Within HSE, a Be atom occupying an Al lattice site complexed with a Mg atom occupying an Al lattice site in AlN (charge -1, spin 1/2, about Cs symmetry, nucleus: Al with 4 N at 1.87 to 1.92 Å, 2.79 Å from the atom with the most spin) (remark: the sign means little, as η is near 1) is found to have a quadrupole coupling eQVzz/h of ²⁷Al of 3.78 MHz and a field-gradient asymmetry η of 0.95.